Computed values

VCaB4 (space group #191), Ti-on-vanadium substitution (Ti_V), 1 in 4; MACE-MPA-0 (machine-learned potential); substitution energy: -1.12 eV
CoZr3Si3 (space group #12), Mo-on-Zr substitution (Mo_Zr) (7-fold site), 1 in 18; MACE-MPA-0 (machine-learned potential); substitution energy: 1.76 eV
V2W3N5 (space group P-6m2), Nb substituting for V, 1 in 8; DFT-HSE06 (remark: doubtful: it includes the strain energy of another functional's geometry); substitution energy: 0.07 eV
ThPt4Ge12 (space group Im-3), Zn substituting for Pt, 1 in 8; MACE-MPA-0 (machine-learned potential); substitution energy: 2.10 eV
RhMn4Ta (space group #216), Ni-on-Rh substitution (Ni_Rh), 1 in 4; DFT-HSE06 (remark: doubtful: the cell isn't fully relaxed); substitution energy: 1.03 eV
La2Zr2O7 (space group Fd-3m), Ge substituting for O (next to 4 La), 1 in 28; MACE-MPA-0 (machine-learned potential); substitution energy: 10.34 eV
cubic ZnS, Ge-on-Zn substitution (Ge_Zn), 1 in 16; r2SCAN+rVV10; substitution energy: 2.77 eV
wurtzite-stannite HgCu2GeS4 (space group #31), In-on-Ge substitution (In_Ge), 1 in 4; r2SCAN+SOC; substitution energy: -0.39 eV
Au7AgIn2Sn2 (space group C2/m), Sb substituting for Sn, 1 in 4; r2SCAN+SOC (remark: doubtful: it includes the strain energy of another functional's geometry); substitution energy: 0.07 eV
InAg2Au (space group #139), Ni-on-Ag substitution (Ni_Ag), 1 in 18; DFT-HSE06; substitution energy: 0.42 eV
Y3Zn2Ga4 (space group C2/m), In substituting for Ga (next to 2 Ga and 1 Zn), 1 in 12; DFT-HSE06; substitution energy: 0.48 eV
Pd5Mg2P2 (space group #123), Li-on-Pd substitution (Li_Pd) (14-fold site), 1 in 20; DFT-PBEsol; substitution energy: 0.36 eV